SevenNet-0 (machine-learned potential) predicts that V3TaN (Pm-3m, No. 221) has an E_f of -0.50 eV/atom.
r2SCAN+rVV10 gives Sc2TiO (Cmmm, No. 65) an E_f of -1.54 eV/atom.
SevenNet-l3i5 (machine-learned potential) predicts that BaSrCuZn (R3m, No. 160) has an E_f of -0.22 eV/atom.
r2SCAN+SOC predicts that SbGa3N3As (Cm, No. 8) has an E_f of 0.05 eV/atom.